First-principles data

Formula & Case & Theory & Pairing energy (energy cost of separating the pair) for Fermi level in the middle of the gap [eV] & Pairing energy (energy cost of separating the pair) for Fermi level at the conduction band minimum [eV] & Pairing energy (energy cost of separating the pair) for neutral pair from neutral constituents [eV] \\
\hline
monoclinic HfO2 & sulfur-titanium pair (SO–TiHf) & HSE06 & 0.76 & 0.64 & 0.76 \\